First-principles data

When a short-circuited Mo(110)/Hf₀.₅Zr₀.₅O₂(001)/Mo(110) capacitor with a polar Pca2_1 film (8 cation monolayers, ordered alloy, bcc Mo electrodes strained to the film's in-plane lattice, abrupt single-domain, P up relative to a cubic fluorite reference, one H added between cation planes 1 and 2 numbered from the bottom, 1 per 79 Å², neutral supercell) is calculated with r2SCAN+rVV10 (remark: not checked against measurements), the distance from the added H to the nearest Zr (after relaxation) is 2.40 Å, the distance from the added H to the nearest O (after relaxation) is 0.99 Å and the distance from the added H to the nearest Hf (after relaxation) is 2.45 Å.